Calculated properties

We ran r2SCAN meta-GGA on BaSrHf2O6 (space group P4/mmm) (+1% uniaxial strain along [001]) and found that its electron effective mass m* is 0.49 m0.
We ran GGA-PBE on Al3InN4 (space group Pm-3m) and found that its electron effective mass m* is 0.36 m0.
When WMoSe4 (space group P-6m2) (+1.5% biaxial strain in the (0001) plane, other dimensions held) is calculated with GFN1-xTB (tight binding), the electron effective mass m* is 0.96 m0.
We ran DFT-LDA on AlNbO4 (aluminium niobate) (space group Imm2) (remark: doubtful) and found that its electron effective mass m* is 1.54 m0.
When Ga6Al2TeSe7 (space group P3m1) (+1% biaxial strain in the (10-10) plane) is calculated with r2SCAN meta-GGA, the electron effective mass m* is 0.49 m0.
When GeSi2O6 (space group C2) (+3% biaxial strain in the (001) plane) is calculated with GGA-PBE, the electron effective mass m* is 0.54 m0.
When AlIn2Ga3N6 (space group Cm) (+0.5% uniaxial strain along [100]) is calculated with GGA-PBE, the electron effective mass m* is 0.12 m0.
When InGa2P3 (space group I-4m2) (-3.6% uniaxial strain along [100]) is calculated with rev-vdW-DF2, the electron effective mass m* is 0.07 m0.
We ran PW91 on SnCO4 (space group C2/m) and found that its electron effective mass m* is 0.51 m0.
When Y2AlBN4 (space group Cm) is calculated with r2SCAN meta-GGA, the electron effective mass m* is 0.38 m0.
We ran GGA-PBEsol on AlB2N2P (space group P3m1) and found that its electron effective mass m* is 0.51 m0.
When a nanosheet of VReSe4 is calculated with r2SCAN meta-GGA, the electron effective mass m* is 0.62 m0.